1. PbGe3Se2Te2 (Cm): PET-OMat-S (machine-learned potential) formation energy from the elements -0.23 eV per atom
2. Al8P5Sb3 (Pm): HSE softest optical mode frequency at q = 0 (negative if unstable) 49.08 cm^-1
3. Ca2LaTaO6 (C2/m): r²SCAN average electron effective mass 0.81 m₀
4. BaMgF2 (R-3m): PET-MAD-S 1.6 (machine-learned potential) isotropic shear modulus μ (Hill approximation) 17.33 GPa, E_Hill 46.51 GPa, c11 68.98 GPa, c12 40.23 GPa, c13 37.46 GPa, c33 72.88 GPa